Formation energy, by material and method

tetragonal TlSe (I4/mcm): calculated: HSE06 hybrid DFT -0.333 eV/atom; vdW-DF2 -0.288 eV/atom; DFT (PBEsol) -0.247 eV/atom; HSE06+D3 -0.339 eV/atom; r2SCAN meta-GGA -0.377 eV/atom; DFT (PBE) -0.273 eV/atom; r2SCAN, corrected for spin-orbit coupling -0.335 eV/atom; PBE0 -0.352 eV/atom | experiment: -14.57 kcal/mol, or -0.3159 eV/atom (formation enthalpy, 298 K); -61 kJ/mol, or -0.316 eV/atom (formation enthalpy, α, 298.15 K, electrochemical cell)
C2HgN2O2 (Cmce): calculated: r2SCAN+D3(BJ) 0.35 eV/atom; rev-vdW-DF2 0.331 eV/atom; vdW-DF-cx 0.375 eV/atom; r2SCAN meta-GGA 0.389 eV/atom | experiment: 64.5 kcal/mol, or 0.4 eV/atom (formation enthalpy, fulminate, single crystal); 267.7 kJ/mol, or 0.3964 eV/atom (formation enthalpy)
antifluorite Li2Te (Fm-3m): calculated: r2SCAN meta-GGA -1.196 eV/atom; HSE06 hybrid DFT -1.173 eV/atom; HSE06, corrected for spin-orbit coupling -1.166 eV/atom; PBE0 -1.187 eV/atom; DFT-LDA -1.071 eV/atom; DFT (PBE) -1.043 eV/atom; revPBE+D3 -1.058 eV/atom; DFT (PBEsol) -1.028 eV/atom | experiment: -85 kcal/mol, or -1.23 eV/atom (formation enthalpy, 298 K); -355.64 kJ/mol, or -1.2287 eV/atom (formation enthalpy, 298.15 K)
SiO2 (P3121): calculated: r2SCAN+rVV10 -3.055 eV/atom | experiment: -910.9 kJ/mol, or -3.147 eV/atom (formation enthalpy, low quartz (α-quartz), 298 K); -910.7 kJ/mol, or -3.146 eV/atom (formation enthalpy, alpha quartz, single crystal, 298.15 K); -910.6 kJ/mol, or -3.1461 eV/atom (formation enthalpy, low-quartz, 298 K); -911 kJ/mol, or -3.15 eV/atom (formation enthalpy, α-quartz, 298 K)